DFT results

DFT (r2SCAN) predicts that the monoclinic Sc$_{3}$SbSe$_{2}$ (010) surface in #15 (film thickness 17.6 Å) has a work function φ of 3.70 eV.